(100)-oriented Sr<sub>2</sub>MgBi<sub>2</sub> surface in No. 36, t<sub>film</sub> = 7.3 Å | HSE06 | computed bandgap: 0.5 eV
β-ZrSi in Cmcm, Ge substituting for Si, 1 in 12 | rev-vdW-DF2 | DOS near E<sub>F</sub> (about ±0.4 eV): 0.340 states/eV per atom
Nb<sub>3</sub>VGa<sub>2</sub>C<sub>2</sub> in No. 156 | MACE-MPA-0 (machine-learned potential) | formation enthalpy: -0.5 eV per atom
MoAl<sub>5</sub> in No. 167, mercury replacing aluminum (Hg<sub>Al</sub>) (next to 9 Al and 3 Mo), 1 in every 40 substituted | r²SCAN+SOC | DOS near E<sub>F</sub> (about ±0.4 eV): 0.220 states/eV per atom
(0001)-oriented PtAg surface in No. 164, t<sub>film</sub> = 9.5 Å | r²SCAN+SOC | DOS near E<sub>F</sub> (about ±0.2 eV): 0.665 states/eV per atom
Co<sub>2</sub>PdNi in No. 187 | EAM (force field) | c<sub>44</sub>: 47.69 GPa | Poisson's ratio (Hill): 0.349 | longitudinal wave velocity of the polycrystalline aggregate: 4.947 km/s | shear sound speed (polycrystalline): 2.382 km/s | Debye temperature from elastic constants: 346.5 K
(311)-oriented tricopper germanide surface in No. 221, t<sub>film</sub> = 5.5 Å | r2SCAN | nearest-neighbor distance averaged over all atoms: 2.455 angstrom | z<sub>max</sub> − z<sub>min</sub> of the slab's atomic positions: 4.325 angstrom | shortest interatomic distance d<sub>min</sub>: 2.427 angstrom
RuCo<sub>3</sub>Ni<sub>3</sub>Zn in No. 42 | MACE-MPA-0 (machine-learned potential) | G<sub>Hill</sub>: 94.32 GPa | aggregate Young's modulus Y (VRH): 243.0 GPa | maximum zone-centre phonon frequency ω<sub>max</sub> of the modelled cell: 243.7 cm-1 | excess enthalpy over a mechanical mixture of P4/mmm RuNi<sub>6</sub>Zn and P4/mmm RuCo<sub>6</sub>Zn: 1.557 meV/atom | Poisson's ratio (Hill): 0.288 | longitudinal wave velocity of the polycrystalline aggregate: 5.863 km/s
TaNbP2 in Pc, neutral P vacancy (next to 1 Nb and 5 Ta), 32-atom cell | r2SCAN | computed energy separation between the highest filled and lowest empty states: 0.000 eV
ZrAgAl in P63/mmc, (11-20) surface, 9.1 Å film | r2SCAN | computed bandgap: 0.0 eV
CoSn4 in I41/acd, (001) surface, 5.8 Å film | r2SCAN | electron work function: 4.2 eV
Al<sub>2</sub>SiSe in No. 122 | HSE12 | volume per atom: 23 Å^3/atom
CdIn2O4 in I41/amd, Tl substituting for Cd, 1 in 4 | BLYP (remark: doubtful: it includes the strain energy of another functional's geometry) | energy of substitution: 1.2 eV
Ti2In5 in P4/mbm, Ru substituting for In (site 2 of 2), 1 in 20 | r2SCAN | DOS near E<sub>F</sub> (about ±0.4 eV): 0.646 states/eV per atom
HfPtS<sub>3</sub>Se in No. 6, freestanding sheet, layer number N = 1 | MS-PBEl (remark: doubtful) | electron affinity (EA): 5.0 eV
(110)-oriented TiRuRhAl surface in No. 216, t<sub>film</sub> = 4.3 Å | HSE06 | computed bandgap: 0.0 eV
CaI2 in R-3m, S substituting for I, 1 in 24 | r2SCAN (remark: doubtful: differences from other cells or methods may come from unequal k-meshes, smearings or other settings) | largest on-site spin moment: 0.679 Bohr magnetons
ZrSn<sub>4</sub>S<sub>10</sub>, chlorine replacing sulfur (Cl<sub>S</sub>) (site 2 of 5) in a sheet, 1 in every 20 substituted | r2SCAN (remark: doubtful) | electron work function: 5.5 eV
Ba5Bi3 in P63/mcm, Te substituting for Bi, 1 in 12 | r2SCAN | DOS near E<sub>F</sub> (about ±0.4 eV): 0.430 states/eV per atom
barium tungsten oxide in No. 15 | EV93 | computed largest energy gap near the Fermi level: 5.115 eV | computed energy separation between the highest filled and lowest empty states: 5.115 eV
HfNH in F-43m | sX-LDA | computed lowest direct band-gap energy E<sub>dir</sub>: 2.771 eV
(10-10)-oriented La<sub>2</sub>Sc surface in No. 155, t<sub>film</sub> = 3.6 Å | PBEsol | computed bandgap: 0.0 eV
LiTaCoAl in No. 216, neutral tantalum-on-lithium antisite defect (Ta<sub>Li</sub>), 32-atom supercell | r²SCAN+rVV10 | M<sub>tot</sub> per cell: 2 Bohr magnetons | largest on-site spin moment: 0.636 Bohr magnetons
chalcopyrite zinc tin diarsenide, molybdenum replacing tin (Mo<sub>Sn</sub>), 1 in every 8 substituted | r²SCAN+rVV10 | computed largest energy gap near the Fermi level: 0.591 eV | computed energy separation between the highest filled and lowest empty states: 0.591 eV; vs expt.: undoped ZnSnAs2 (I-42d): band gap 0.73 eV
PrCoGe in No. 129 | PBEsol | lattice parameter a: 4.041 angstrom | c: 6.716 angstrom | theoretical density: 8.251 g/cm³ | nearest-neighbor distance averaged over all atoms: 2.575 angstrom | shortest interatomic distance d<sub>min</sub>: 2.392 angstrom; vs expt.: a = 4.181, c = 6.842 Å (PbFCl type)
NbTi<sub>2</sub>SiC<sub>4</sub> in No. 156, germanium replacing carbon (Ge<sub>C</sub>) (next to 3 Si and 1 Ti), 1 in every 16 substituted | SOGGA (remark: doubtful: it includes the strain energy of another functional's geometry) | energy of substitution: 1.4 eV
(101)-oriented NiCu<sub>4</sub>Al<sub>5</sub> surface in No. 123, t<sub>film</sub> = 8.7 Å | r²SCAN+rVV10 | electron work function: 4.5 eV
Sc<sub>2</sub>GeO<sub>2</sub> in No. 139 | PBEsol | DOS near E<sub>F</sub> (about ±0.4 eV): 0.266 states/eV per atom
InAl<sub>2</sub>AsSb<sub>2</sub> in No. 44 | r²SCAN+rVV10 (remark: doubtful) | conduction-band effective mass: 0.09 m₀
(110)-oriented Sc<sub>2</sub>PdAg surface in No. 123, t<sub>film</sub> = 14.1 Å | PET-MAD-S 1.6 (machine-learned potential) | γ<sub>surf</sub>: 1.3 J m-2
La<sub>2</sub>Pt<sub>2</sub>PAsO<sub>2</sub> in No. 99 | MS-B86bl | DOS near E<sub>F</sub> (about ±0.4 eV): 0.393 states/eV per atom
Ca<sub>3</sub>MgPd<sub>8</sub> in No. 8, neutral vacancy on the palladium sublattice (V<sub>Pd</sub>) (site 4 of 4), 36-atom supercell | HISS | DOS near E<sub>F</sub> (about ±0.4 eV): 0.308 states/eV per atom